DFT results

FeCoGe2 (P21, no. 4) by r²SCAN -> volume 12.5 Å³/atom
CaCuPt2O6 (C2/m, no. 12) by r2SCAN+U -> volume 11.1 Å³/atom